{"formula": "ordered Ge0.6Si0.4", "sg": "No. 44", "case": "neutral Ge interstitial (Ge_i), 30-atom cell, Ge-rich", "xc": "DFT (r2SCAN)", "remark": "doubtful", "formation energy [eV]": 4.57}